Computed values

TiBiAl2O6 (R3), Ru substituting for Ti, 1 in 4
functional: vdW-DF2
N(E) within ~0.4 eV of E_F: 0.247 states/eV per atom
spin polarization ratio near the Fermi energy: 62.38 %
total magnetic moment per cell: 2.004 μ_B
highest spin moment of any atom: 0.611 μ_B

CaMgIn (P31m, No. 157)
functional: r²SCAN-L
N(E) within ~0.4 eV of E_F: 0.578 states/eV per atom

Hf2O (Pnnm, No. 58)
functional: HSE06
N(E) within ~0.4 eV of E_F: 0.236 states/eV per atom

Ru4IrPtNi2Al8 (Fmm2, No. 42)
functional: r2SCAN
N(E) within ~0.4 eV of E_F: 0.254 states/eV per atom
mixing energy relative to Ru2PtNiAl4 and Ru2IrNiAl4 in the Pmm2 structure: 1.609 meV atom⁻¹

Sc2Ni4GaGe3 (P-4m2), Zn substituting for Ge (4-fold site), 1 in 12
functional: r2SCAN
N(E) within ~0.4 eV of E_F: 0.616 states/eV per atom

Hf3ZrN3 (R3m), As substituting for N (site 3 of 3), 1 in 12
functional: r²SCAN+rVV10
N(E) within ~0.4 eV of E_F: 0.404 states/eV per atom

MgGa12 (Im-3, No. 204), neutral Ga-on-Mg antisite defect, 52-atom host supercell
functional: HSE06
N(E) within ~0.4 eV of E_F: 0.356 states/eV per atom

Mn4C (Pm-3m), Si substituting for C, 1 in 7
functional: r²SCAN+rVV10
N(E) within ~0.4 eV of E_F: 0.736 states/eV per atom
spin polarization ratio near the Fermi energy: -39.68 %
total magnetic moment per cell: 99.58 μ_B
highest spin moment of any atom: 4.178 μ_B

ScTi3Fe8 (R3m, No. 160), Cr incorporated on the Fe sublattice (site 1 of 4), site fraction 1/24
functional: r2SCAN
remark: doubtful
N(E) within ~0.4 eV of E_F: 0.621 states/eV per atom
spin polarization ratio near the Fermi energy: -6.61 %
total magnetic moment per cell: 37.09 μ_B
highest spin moment of any atom: 2.576 μ_B

MnRh6SiAs3 (P-6m2, No. 187), neutral As-on-Rh antisite defect (4-fold site), 33-atom host supercell
functional: PBEsol
N(E) within ~0.4 eV of E_F: 0.495 states/eV per atom
spin polarization ratio near the Fermi energy: -12.74 %
total magnetic moment per cell: 12.83 μ_B
highest spin moment of any atom: 4.185 μ_B

Sr3YIr8 (Cm, No. 8), neutral vacancy on the Ir sublattice (site 3 of 4), 36-atom host supercell
functional: r²SCAN+SOC
N(E) within ~0.4 eV of E_F: 0.789 states/eV per atom

HfRh6Sn (P4/mmm, No. 123), Pb incorporated on the Sn sublattice, site fraction 1/4
functional: HSE06
N(E) within ~0.4 eV of E_F: 0.488 states/eV per atom

Ir4Pt4CuNi5 (P-1, No. 2)
functional: HSE06
N(E) within ~0.4 eV of E_F: 0.486 states/eV per atom
spin polarization ratio near the Fermi energy: -7.43 %
highest spin moment of any atom: 1.342 μ_B

MoRu5 (Amm2, No. 38), Nb incorporated on the Mo sublattice, site fraction 1/6
functional: PBEsol
N(E) within ~0.4 eV of E_F: 0.870 states/eV per atom

ordered FeGa0.5Al0.5 (Pm-3m, No. 221)
functional: HSE06
N(E) within ~0.4 eV of E_F: 0.270 states/eV per atom
spin polarization ratio near the Fermi energy: -38.35 %
highest spin moment of any atom: 2.715 μ_B

ZrAuAl2 (P4/mmm, No. 123), Pt incorporated on the Au sublattice, site fraction 1/8
functional: LDA
N(E) within ~0.4 eV of E_F: 0.405 states/eV per atom